First-principles data

HSE06 run on wurtzite gallium nitride, Cd_Ga–Mn_Ga pair, charge 0, spin 3/2, about Cs symmetry, nucleus: N with 1 Mn at 1.79 Å, 2 Ga at 1.96 Å and 1 Cd at 2.26 Å, 1.79 Å from the atom with the most spin finished: ¹⁴N principal hyperfine coupling constant (smallest in magnitude) = -1.29 MHz, intermediate-magnitude principal value of the ¹⁴N hyperfine tensor = -4.89 MHz, largest-magnitude principal value of the ¹⁴N hyperfine tensor = -8.71 MHz, core-polarization correction to the ¹⁴N Fermi-contact hyperfine coupling = 2.46 MHz
HSE06 run on wurtzite aluminum nitride, Y_Al–V_N pair, charge -2, spin 1/2, about Cs symmetry, nucleus: N with 4 Al at 1.86 to 1.94 Å, 4.19 Å from the atom with the most spin, mean of 2 alike finished: ¹⁴N principal hyperfine coupling constant (smallest in magnitude) = 4.16 MHz, intermediate-magnitude principal value of the ¹⁴N hyperfine tensor = 4.30 MHz, largest-magnitude principal value of the ¹⁴N hyperfine tensor = 6.31 MHz, core-polarization correction to the ¹⁴N Fermi-contact hyperfine coupling = -0.46 MHz
HSE06 run on cubic boron nitride (space group F4̄3m, no. 216), Co_B defect, charge -1, spin 3/2, about Td symmetry, nucleus: N with 3 B at 1.50 Å and 1 Co at 1.82 Å, 1.82 Å from the atom with the most spin, mean of 4 alike finished: ¹⁴N principal hyperfine coupling constant (smallest in magnitude) = 0.14 MHz, intermediate-magnitude principal value of the ¹⁴N hyperfine tensor = 0.14 MHz, largest-magnitude principal value of the ¹⁴N hyperfine tensor = 4.92 MHz, core-polarization correction to the ¹⁴N Fermi-contact hyperfine coupling = -1.50 MHz